r²SCAN ΔSCF predicts that a Si vacancy (VSi) in alpha-quartz SiO2 (charge -4, atom: O with 1 Si at 1.54 Å, 1.7 Å from the defect) (remark: such values missed their lab check) has a final-state term of the O 1s CLS (referenced to the defect-free bulk) of -0.57 eV.

HSE06 gives the Ar interstitial (Ar_i) in anatase (TiO2) (remark: the carriers may be the host's own; a lower state may be missing; the guest may have taken a host atom's site; the host's gap is unsure; this method missed its lab check) a trap level E_t − E_v (2+/0) of 2.22 eV and a trap depth E_c − E_t (2+/0) of 1.46 eV.

transition-state theory on optB86b-vdW on rev-vdW-DF2 geometries gives an isolated Ne atom on free-standing pristine single-layer 1H-TaS2 (remark: not checked against measurements; rough, by a factor of ten or more; no tunnelling) a log10 of the crossing frequency in s⁻¹ through a single pore from the gas at 1 bar, 25 °C of -85.9 and a log10 of the crossing frequency in s⁻¹ through a single pore from the gas at 1 bar, 400 °C of -34.7.

rev-vdW-DF2 on r²SCAN+rVV10 geometries predicts that one Ir atom on free-standing graphene with a six-atom hole (one ring) whose 6 rim atoms are replaced by O (remark: not checked against measurements; assumes that the spin changes freely; a lower state that displaces an atom of the sheet isn't counted) has a penetration barrier through the sheet from the most stable site of 2.19 eV.

r²SCAN+rVV10 predicts that the reaction Hthd → thd* + H* (by O-H scission; Hthd = 2,2,6,6-tetramethyl-3,5-heptanedione (enol)) on bare Cu(111) (1.48 nm² cell) (remark: not checked against measurements) has an energy of the adsorbed products relative to the separated reactants of -1.32 eV.

DD-r²SCAN predicts that Cu on the In site (CuIn) in c-In2O3 (most stable configuration of each charge state) (remark: the spin is unsure; not checked against measurements) has a trap level E_t − E_v (+/0) of 0.78 eV, a ∂(ε(+1/0) − E_VBM)/∂P of -15 meV/GPa and a pressure coefficient of the depth of the (+1/0) charge transition level below the conduction band edge of 50 meV/GPa.

ωB97M-V/SMD//B3LYP-D4 predicts that the reaction CH3COOH + Si(OH)4 → Si(OH)3(OC(O)(CH3)) + H2O in aqueous solution (purely implicit solvation in pure water, undissociated molecules at 1 M) (remark: checked against only a few measurements) has a change in Gibbs energy on reaction at 25 °C of 23.3 kJ mol⁻¹ and a ΔE_rxn (electronic) of 10.1 kJ mol⁻¹.

HSE06 ΔSCF on r²SCAN+rVV10 geometries predicts that an F atom (bonded to Si; accepting an H bond from O; one of 2 alike) of intact adsorbed SiF4 on am-HfO2 with a surface OH concentration of 6.7 per nm² (θ = 0.84 nm⁻²) (remark: not checked against measurements; one small patch, and a learned potential made the glass) has a F 1s core-level shift with respect to Si-bound F in gaseous SiF4 of -4.69 eV.

HSE06-D3(BJ)//r²SCAN+rVV10 gives the reaction GeH3SiH3(g) → GeH3* + SiH3* (dissociative adsorption) at two bonded surface atoms (bare Si and bare Si) on silicon (110) passivated with hydrogen except at the sites involved (simulation cell of area 1.25 nm²) (remark: r2SCAN+rVV10 missed its lab check on barriers; a lower path may exist) an E_act (adsorbed reactants → TS) of 0.70 eV, an E(TS) − E(separated reactants) of 0.00 eV, an E_a,rev of 2.77 eV and an overall energy barrier (largest rise from any state to a subsequent one) of 0.70 eV.

DD-r²SCAN gives F on the O site (FO) in C-type Sc2O3 (most stable configuration of each charge state) (remark: not checked against measurements) a relaxation volume for q = -1, E_F at the VBM of 6.9 Å3, a relaxation volume ΔV_rel of the -1 charge state, Fermi energy at the conduction band edge of 5.6 Å3, a minimum dE_f/dε over defect orientations for biaxial tensile strain in the (001) plane, q = -1, E_F at the VBM of -102 meV/%, a biaxial strain coefficient of the defect formation energy ((001) plane, tensile positive), highest value over all orientations, charge state -1, Fermi energy at the valence-band edge of -84 meV/%, a lowest slope of formation energy vs. tensile strain among defect orientations, uniaxial stress along [110], charge -1, Fermi level at the valence band maximum of -56 meV/% and an upper limit over orientations of the formation energy vs. tensile strain slope, uniaxial stress along [110], charge -1, Fermi energy at the valence band edge of -11 meV/%.

optB88-vdW//rev-vdW-DF2 predicts that RuCp adsorbed on Ru(0001) precovered with 3.9 CN per nm² (1.02 nm² cell) (remark: the same calculation in rev-vdW-DF2 missed its lab check on clean surfaces) has an energy of formation from Ru(s), CH4(g) and H2(g) of 4.51 eV and an E_ads − E_ads(clean surface), positive if weaker of -0.38 eV.

r²SCAN+rVV10 predicts that TiCl4(ads) on bare monoclinic-phase WO3(001) (adsorbed without dissociation, 0.92/nm²) (remark: not checked against measurements) has an E_ads (negative for stable adsorption) of -1.15 eV.

r²SCAN+rVV10 predicts that the reaction F(g) → F(surface) on initially bare CoSi2(111), ending in a Si-Co-Si trilayer, after adsorbing 8.2 F per nm² (cell area 1.10 nm²) (remark: not checked against measurements) has an avg. reaction energy, zero to current coverage of -5.31 eV.

HSE06 predicts that the H-P pair (H_i–P_Si) in 3C-SiC (most stable configuration of each charge state) (remark: the pair may not be bound; not checked against measurements) has a relaxation volume for q = +2, E_F at the VBM of -0.3 Å3, a relaxation volume ΔV_rel of the +2 charge state, Fermi energy at the conduction band edge of -1.1 Å3, a minimum dE_f/dε over defect orientations for biaxial tensile strain in the (001) plane, q = +2, E_F at the VBM of -4 meV/%, a biaxial strain coefficient of the defect formation energy ((001) plane, tensile positive), highest value over all orientations, charge state +2, Fermi energy at the valence-band edge of 26 meV/%, a lowest slope of formation energy vs. tensile strain among defect orientations, uniaxial stress along [110], charge +2, Fermi level at the valence band maximum of -23 meV/% and an upper limit over orientations of the formation energy vs. tensile strain slope, uniaxial stress along [110], charge +2, Fermi energy at the valence band edge of 29 meV/%.

transition-state theory on optB88-vdW//r²SCAN+rVV10 gives the reaction [C4H9S]* + WF6 → F* + [C4H9S]WF5 at a full inhibitor layer of butanethiol (bound by BuSH → C4H9S* + ½ H2; 5.6 per nm²) on pristine (100) surface of TiN (A = 1.78 nm², P = 10 Pa) (remark: not checked against measurements; from a constrained structure, not a true saddle; in the adsorbed product the ligand only bridges to the surface; its electronic state is in doubt; other bonds change too; the constraint may raise the top; the reference layer relaxed to a lower form; the top may be a constrained point on the way into the layer; with estimated vibrations) a lg(r_net / s⁻¹) per site, competing pathways excluded, T = 250 °C of -13.5, a lg(r_net / s⁻¹) per site, competing pathways excluded, T = 400 °C of -10.7 and a lg(r_net / s⁻¹) per site, competing pathways excluded, T = 550 °C of -8.9.

r²SCAN gives Ti migration by the vacancy mechanism in WSi2 [I4/mmm] (on W's site, paired with a vacancy of W) a Q_Bader(Ti), lowest-energy state of 1.18 e, a m_Ti, lowest-energy state of 0.0 μB, a relaxation volume in the lowest-energy state of -1.9 Å3, a minimum Ti-Si distance in the ground state of 2.58 Å and a minimum Ti-W distance in the ground state of 3.21 Å.

ωB97X-D3(BJ) predicts that gaseous Re(OMe)⁺ (sextet, cation of: methoxorhenium) has a charge on the Re atom from Hirshfeld population analysis (HPA) of 0.94 e, a Hirshfeld charge on the methoxy ligand of 0.06 e, a Hirshfeld spin population on the Re atom of 4.67 and a Hirshfeld ρ_spin(OCH₃) of 0.33.

optB88-vdW//rev-vdW-DF2 gives CH3NC* → CH2NC* + H* on Ni(111) (remark: the same calculation in rev-vdW-DF2 missed its lab check) an energy barrier for the surface reaction from the adsorbed initial state of 1.26 eV.

HSE06 on r²SCAN geometries predicts that an In atom (neighbours O at 2.07, 2.08, 2.10, 2.18, 2.29 and 2.54 Å; nearest metal Zn at 3.06 Å; 4.94 Å from the defect) at an O vacancy (charge +1; the missing O was bonded to 1 In, 1 Ga and 2 Zn; nearest metals Ga at 1.8 Å, In at 2.3 Å, Zn at 2.3 Å, Zn at 2.5 Å and Zn at 3.4 Å) in amorphous InGaZnO_x (In/Ga/Zn molar ratio 4/1/1) (remark: not checked against measurements; a learned potential made the glass; it may ionize in a larger cell; this method's Ga and In couplings were 30 to 70% too small in two measured radicals; the isotropic part lacks core polarization; this form is never the stable one in HSE06) has a Fermi contact term for ¹¹⁵In of 151 MHz, a weakest principal hyperfine coupling to the indium-115 nucleus of 146 MHz, a middle eigenvalue of the In-115 hyperfine matrix (ordered by magnitude) of 146 MHz and a largest-magnitude principal value of the ¹¹⁵In hyperfine tensor of 161 MHz.

PBEsol predicts that the open step edge parallel to [11-2] between (111) terraces of cubic Rh [Fm-3m, #225] (vicinal (354), 10.7 Å terraces, step height 1 ML, no reconstruction, Rh site with CN = 8 for r_cut = 3.20 Å) has an outward displacement from the bulk position normal to the vicinal surface of -0.10 Å, an average relative bond-length change Δd/d_bulk of -1.3 % and a centroid of the occupied d-projected DOS with respect to E_F of -2.49 eV.

ωB97M-V//r²SCAN+rVV10 gives the reaction SiH4(g) → SiH3* + H* (dissociative adsorption; SiH3 goes to the N atom and H to the Al atom) at two bonded surface atoms (bare Al and bare N) on adsorbate-free AlN(11-20) (surface supercell of 1.07 nm²) (remark: r2SCAN+rVV10 missed its lab check on barriers) a barrier height referenced to the adsorbed state of 0.07 eV, an apparent barrier referenced to separated reactants of -0.70 eV and an E_a,rev of 1.07 eV.

r²SCAN+rVV10 gives HF/a-InGaZnO4 (coverage 1.7 nm⁻², clean starting surface) (cell area 1.16 nm²) (remark: a rebuilt layer, which a real surface needn't reach; from a provisional projection; one patch of a glass that a learned potential made) a bond-averaged H-O ICOHP for added H atoms with O coordination number 1 of -9.32 eV and an avg. H-O bond order from ICOBI, added H on 1 O of 0.80.

ωB97M-V without VV10//ωB97X-D3(BJ) predicts that gaseous ZnMe(SiMe3) (name: methyl(trimethylsilyl)zinc) (remark: not checked against measurements) has an average static electronic dipole polarizability of 16.3 Å3.

BEEF-vdW on rescaled rev-vdW-DF2 geometries gives one Nb atom replacing one Si atom 3.1 Å under the Si-terminated (111) face of TiSi2 in the C54 structure (crystal axes a, b, c in order of increasing length) (remark: the same calculation in rev-vdW-DF2 missed its lab check on pure metals; the clean surface is partly reconstructed) an energy to replace one silicon atom with niobium using the elemental solids as reservoirs of 0.90 eV and a segregation energy E_seg with respect to the same type of site at a depth of 4.4 Å (negative if this site is favoured) of -0.57 eV.